Simulation summary

| compound | symmetry | theory | energy of formation [eV per atom] |
|---|---|---|---|
| Al$_{9}$Pd$_{2}$Mg | I4$_{1}$/amd | r2SCAN | -0.27 |
| Au$_{3}$Nb$_{4}$Zr$_{2}$C$_{3}$ | C2/c | r2SCAN | -0.61 |
| Ni$_{4}$Ca$_{2}$Ge$_{3}$Si | P$\bar{4}$m2 | r2SCAN | -0.56 |
| Mo$_{2}$W$_{6}$V$_{3}$ | C2/m | r2SCAN | -0.09 |
| Sn$_{3}$PtNi$_{2}$La$_{3}$ | P$\bar{6}$2m | r2SCAN | -0.78 |
| Zr$_{6}$P$_{5}$ | C2/m | r2SCAN | -1.42 |
| Ga$_{2}$Co$_{4}$Fe$_{2}$C | I4/mmm | r2SCAN | -0.08 |
| Ra$_{6}$Se$_{5}$S | C2/m | r²SCAN+rVV10 | -2.25 |
| Bi$_{3}$SnAu$_{3}$ | R$\bar{3}$ | r²SCAN+rVV10 | 0.05 |
| CuPt$_{6}$Rh | C2/m | r2SCAN | -0.06 |
| MgZr2Pd2 | P42/mnm | r2SCAN | -0.59 |
| Ir$_{3}$Ni$_{5}$ | P4/mmm | r2SCAN | 0.06 |
| Tl2212 | I4/mmm | r2SCAN | -1.71 |
| C18H18N4O8S2Zn | P-1 | r²SCAN+rVV10 | -0.40 |
| UTl$_{2}$NaS$_{4}$ | P2/m | r²SCAN+rVV10 | -1.16 |
| NiMgSi$_{3}$ | Cmmm | r2SCAN | -0.20 |